DFT results

| formula | system | functional | remark | quadrupole coupling C_Q of ¹¹⁵In [MHz] |
|---|---|---|---|---|
| amorphous InGaZnO4 (cooled at 270 K/ps) | In atom (bonded to 5 O at 2.02 to 2.37 Å), defect-free, quenched sample 8 | HSE06 on r²SCAN geometries | such values missed their lab check, which had only other elements; a learned potential made the glass | -165 |